First-principles data

Calculations on the Hg recoil in InAs under −2% strain with PBEsol Born-Oppenheimer dynamics yield a threshold displacement energy of 4.73 eV.